DFT results

At the r2SCAN level, a Zn atom (bonded to 4 O; 2.63 Å from the defect) at an O vacancy (charge +2; the missing O was bonded to 1 Ga and 3 Zn; nearest metals Zn at 2.1 Å, Zn at 2.6 Å, Zn at 2.7 Å, Ga at 2.9 Å and In at 3.5 Å) in InGaZnO$_4$ in the amorphous phase (remark: such values missed their lab check; a learned potential made the glass) shows a C_Q(⁶⁷Zn) of -32.0 MHz and a quadrupole asymmetry parameter η of 0.44.